First-principles data

crystal; symmetry; system; method; remark; result
model native oxide of Mo: a-MoO3, 4.1 OH nm⁻²; -; reaction MoCl5 → MoCl4* + Cl*, 1.46 nm² surface unit cell; HSE06-D3(BJ)//r2SCAN+rVV10; "r2SCAN+rVV10 missed its lab check on barriers; from a constrained structure, not a true saddle; one patch of a glass that a learned potential made"; "E_TS − E_IS, with the adsorbed state as initial state (IS) 0.52 eV; energy of the transition state with respect to the separated reactants -0.42 eV"
titanium-doped ZrO2, monoclinic P21/c polymorph, 6.25% cation-site doping; -; coherent with the (001) plane of the polar phase at -1% biaxial strain, in its own most stable orientation, one SQS supercell (Zr30Ti2O64); r2SCAN+rVV10; not checked against measurements; "mean static dielectric constant at fixed strain 20.6; out-of-plane static permittivity at fixed strain, long axis along the film normal and twofold axis in plane 16.9; tr(ε_∞)/3 5.03; lowest principal low-frequency permittivity at constant strain, electronic plus ionic 16.4; ε_2^S (static, ε_1^S ≤ ε_2^S ≤ ε_3^S, principal values) 22.2; largest principal static relative permittivity ε^S 23.1"
cubic BAs; F-43m; Co on B's site, charge -1, 3 unpaired electrons; PBEsol; "its small supercell probably lowers the symmetry; from a small supercell, whose images affect the defect strongly"; "on-site force constant of Co along the softest direction 18.3 eV/Å²; middle eigenvalue of the on-site force-constant matrix of Co 18.3 eV/Å²; maximum principal value of the onsite force-constant tensor Φ_ii of the cobalt atom 18.6 eV/Å²"
one absorbed water molecule (undissociated or split into a hydroxyl pair) in an amorphous oxide with cation ratio In:Ga:Zn = 1:3:6; -; at a site beside a void where it rests at charge 0 as two hydroxyls, with O bonded to Zn at 1.93 Å, Zn at 1.93 Å, and O bonded to Ga at 1.86 Å, Zn at 1.92 Å; r²SCAN; "a learned potential made the glass; not checked against measurements, and a related check on crystals missed; one site in one model; includes a lasting rearrangement of the glass"; energy difference ΔE (two hydroxyls minus intact molecule) -0.66 eV
interstitial H2O (molecular or as 2 OH) in low-density amorphous InGaZnO4 (ρ = 5.24 g/cm³); -; averaged over void-adjacent sites; DD-PBE0; "a learned potential made the glass; not checked against measurements, and a related check on crystals missed"; energy difference ΔE (two hydroxyls minus intact molecule) -0.31 eV
Cu(111) (clean surface); -; "reaction Ru(EtCp)2 → C14H17Ru* + H* (by C-H scission; Ru(EtCp)2 = bis(ethylcyclopentadienyl)ruthenium) at a full inhibitor layer of pyridine (bound by pyridine → C5H4N* + ½ H2; 4.7 per nm²), less one molecule per cell,, surface cell area 1.48 nm², p = 10 Pa"; transition-state theory on r2SCAN+rVV10; "not checked against measurements; an unconfirmed saddle; with estimated vibrations"; "Arrhenius activation energy at 250 °C, relative to the adsorbed state 1.82 eV; lg(A/s⁻¹) for the forward reaction of the adsorbed reactant, T = 250 °C 13.9; log10[k(250 °C)/s⁻¹] for the adsorbed precursor state reacting -3.7; log10 of the rate constant of the reverse reaction in s⁻¹ at 250 °C 7.5; base-10 logarithm of the reactive sticking coefficient, 250 °C -14.4"
α-cristobalite SiO2(101) slab with single (Q3) silanols at a coverage of 4.9 nm⁻²; -; "surface O atom (bonded to Si, and to Si of the adsorbate; 0.1 Å above the adsorbate-free surface's top heavy atom) beside the adsorbed product of the step O-H* + SiHCl3 → O-SiHCl2* + HCl, at a coverage of 0.61/nm²"; r2SCAN+rVV10; the product may have lower forms; "bonded O–Si distance 1.63 angstrom; distance from surface O to the bonded Si atom of the adsorbate 1.60 angstrom"
post-reaction complex of the gas-phase protolysis RhCl3 + HI → RhCl2I + HCl; -; 2S+1 = 1; ωB97M-V//ωB97X-D3(BJ); "not checked against measurements; a ground state's spin is unsure"; relative enthalpy ΔH at 298 K (isolated reactants taken as zero) -101.0 kJ/mol
sapphire (alumina); -; hydrogen substitutional on oxygen, net charge +1 per defect, number density 1 x 10^20/cm^3, scattering by free charge carriers excluded; HSE06 (partly with r2SCAN force constants) + T-matrix and Boltzmann transport; "the same calculation in r2SCAN missed its lab check on dopants that give free carriers; the defect's scattering is probably a little low"; "average defect scattering rate of 2 THz phonons from the force-constant difference alone 0.28 ns⁻¹; average defect scattering rate of 3 THz phonons from the force-constant difference alone 1.6 ns⁻¹; average defect scattering rate of 4 THz phonons from the force-constant difference alone 5.7 ns⁻¹; average defect scattering rate of 6 THz phonons from the force-constant difference alone 68 ns⁻¹; average defect scattering rate of 8 THz phonons from the force-constant difference alone 78 ns⁻¹; average defect scattering rate of 12 THz phonons from the force-constant difference alone 83 ns⁻¹"
3C-silicon carbide; -; scandium substitutional on silicon, net charge -1 per defect, number density 1 x 10^20/cm^3, scattering by free charge carriers excluded; r2SCAN + T-matrix and Boltzmann transport; "this method missed its lab check on dopants that give free carriers; the defect's scattering is probably a little low; may not be converged in the phonon mesh"; "reduction in lattice thermal conductivity at 300 K 49 %; increase in thermal resistivity at 300 K 1.9 m K/kW"
Si-C bond breaking by acid hydrolysis (H3O⁺, aqueous) in the Si(OSiH3)2(OH)-CH3 cluster model of a low-dielectric-constant organosilicate; -; 3 additional explicit H₂O, etchant at 1 mol L⁻¹, alternative pathway (direct, no adduct) rather than the lowest found; ωB97M-V/C-PCM//B3LYP-D4; "this method missed its lab check; rough, as a constrained structure stands in for a saddle; probably too high, as the hydronium must stay beside the bond"; Gibbs free energy barrier at 25 °C (largest rise from the reactants or any preceding minimum) 195.7 kJ/mol
bixbyite indium oxide; Ia-3; interstitial titanium atom, at the chemical-potential limit giving the lowest formation energy, Δμ(Ti) = -3.86 eV (elemental reference); r2SCAN with HSE06 band edges + a polaron self-interaction correction; "a lower state may be missing; not checked against measurements"; formation energy in the +3 charge state with the Fermi level at the valence band maximum -4.70 eV
a free-standing (100) film of 6 cation layers cut from monoclinic (P21/c) Hf0.5Zr0.5O2; -; Hf and Zr in alternate planes, with 2 HCl taken up on each face per 27 Å² cell; HSE06 on r2SCAN+rVV10 geometries; "not checked against measurements; sensitive to the arrangement of H"; "magnitude of the vacuum-level offset between the two faces 0.00 eV; ΔIP vs. bare film (bulk VBM reference, mean of both surfaces) 0.83 eV"
surface-hydroxylated m-HfO2(-111) (2.3 OH_t and 2.3 OH_br per nm²); -; C atom (bonded to H and 2 N) of intact adsorbed imidazole, at a coverage of 0.76/nm²; r2SCAN ΔSCF on r2SCAN+rVV10 geometries; its lab check passed, but had no case like this; C 1s BE (vs. E_vac of the adsorbate-free surface, one-point calibration to experiment) 292.26 eV
B4 zinc oxide; -; vacant O lattice site, neutral defects at 1e20 cm⁻³; r2SCAN + T-matrix and Boltzmann transport; "this method missed its lab check; a lower structure may have been missed; this charge state may not be the stable one"; "mean defect scattering rate of 1.5 THz phonons 1.8 ns⁻¹; mean defect scattering rate of 2 THz phonons 8.5 ns⁻¹; mean defect scattering rate of 3 THz phonons 51 ns⁻¹; mean defect scattering rate of 4 THz phonons 52 ns⁻¹"
C at the coincidence interface of Cu(001) with TiN(001); -; one solute atom per 0.83 nm², matched at 13:9 surface cells, rotated by 33.7°, TiN strained by 1.5% and 1.5%; PBEsol; "the same calculation in r2SCAN missed its lab check; an idealized interface, with no sites tried inside the TiN"; ΔW_sep per solute atom (Rice-Wang), solute on the Cu fracture surface, negative for embrittlement 0.12 eV
Zr_Mo defect in a free-standing 2H-MoTe2 monolayer; -; -; rev-vdW-DF2; -; q at E_F = E_VBM + E_g/2 -1 e
gas-phase reaction FeI2 → FeI + I; -; -; a collision-limit estimate on ωB97M(2)//PBE0-D3(BJ); "not checked against measurements; a ground state's spin is unsure"; "upper limit of log10 k∞ (k∞ in s⁻¹) at 200 °C -19.0; upper limit of log10 k∞ (k∞ in s⁻¹) at 300 °C -12.8; upper limit of log10 k∞ (k∞ in s⁻¹) at 400 °C -8.5"
[Cu(H2O)6]²⁺ + C3H6NO2⁻ = [Cu(C3H6NO2)(H2O)4]⁺ + 2 H2O (aqueous); -; ligand, in any protonation state: β-alaninate; LC-ωPBE-D3(BJ)/SMD//B3LYP-D4 with no outer waters; "the same calculation in ωB97M-V/SMD missed its lab check; the method's mean absolute error on like measurements is 8.8 log units"; log₁₀ K_bind (25 °C) 21.3
free-standing (110) slab of tetragonal (P42/nmc) ZrO2 with 8 cation layers; -; Miller indices based on a 3.6 × 3.6 × 5.2 Å unit cell, relaxed in-plane lattice constants, areas taken before relaxation, unpassivated; r2SCAN+rVV10; not checked against measurements; "lower principal in-plane strain from the bulk's lattice (positive if tensile) -2.17 %; higher principal in-plane strain from the bulk's lattice (positive if tensile) -0.52 %; energy gained by relaxing the in-plane lattice 21.3 meV per cation"
amorphous In-Ga-Zn oxide (In:Ga:Zn = 2:1:1); -; "O atom (neighbours Ga at 1.93 Å (which has 5 O), Zn at 1.98 Å (4 O), In at 2.25 Å (5 O), In at 2.37 Å (5 O); 2.55 Å from the defect) at an O vacancy (charge 0; the missing O was bonded to 1 In, 1 Ga and 1 Zn; nearest metals Ga at 1.4 Å, In at 1.8 Å, Zn at 2.0 Å, In at 3.6 Å and In at 3.8 Å)"; r2SCAN ΔSCF; "not checked against measurements; a learned potential made the glass"; O 1s XPS binding energy shift vs. the mean over O atoms in the defect-free film -0.35 eV
gaseous PO(OH); -; name: hydroxooxophosphorus; ωB97X-D3(BJ); -; "shortest central atom–ligand distance d(P–O) 1.466 angstrom; maximum P–O distance (central atom to ligand) 1.609 angstrom; angle subtended at P by two O atoms 110 °"
cobalt disilicide; Fm-3m; interstitial sulfur atom; PBEsol + defect scattering theory; not checked against measurements; dρ_0/dc (c → 0) 7.24 μΩ cm per at.%
Al(N(CH3)2) adsorbed on Mo(111); -; -; r2SCAN+rVV10//rev-vdW-DF2; the same calculation in rev-vdW-DF2 missed its lab check; ΔE_form (ref. Al(s), CH4(g), NH3(g), H2(g)) -0.77 eV